DFT results

When Mo4S2Te5Se (Pm) is calculated with LDA (remark: doubtful: it includes the strain energy of another functional's geometry), the mixing enthalpy with respect to Pmn21 Mo2STe3 and Pmn21 Mo2SSe3 is -0.848 meV/atom.